Simulation summary

At the DFT-r2SCAN level, substitutional Si on the S site in indium monosulfide [Pnnm, orthorhombic] (1 in 16) shows a lattice constant a of 4.988 Å, a lattice constant b of 10.52 Å, a lattice constant c of 3.971 Å, a mean distance from the doped site to its 3 nearest neighbours of 2.437 Å and a change in volume per atom of 4.881 %.
According to DFT-r2SCAN, substitutional Au on the Co site in Co3V [Pm-3m, cubic] (1 in 24) has a lattice constant a of 3.502 Å, a mean distance from the doped site to its 12 nearest neighbours of 2.553 Å and a change in volume per atom of 2.285 %.
At the DFT-r2SCAN level, Ga substituting for In (11-fold site) in Y2In3 [Fdd2] (1 in 18) shows a lattice constant a of 10.77 Å, a lattice constant b of 15.53 Å, a lattice constant c of 6.196 Å, a mean distance from the doped site to its 11 nearest neighbours of 3.206 Å and a change in volume per atom of -1.028 %.
According to DFT-r2SCAN, CdZn3Te4 [R3m] has a lattice constant a of 4.394 Å and a lattice constant c of 43.31 Å.